Simulation summary

- Rb₂Ba₃Cu₂Sb₂S₁₀ in P1̄, Cl substituting for S (ClS) (next to 1 Sb), substitution level 1/20: SevenNet-l3i5 (machine-learned potential) energy of substitution -1.09 eV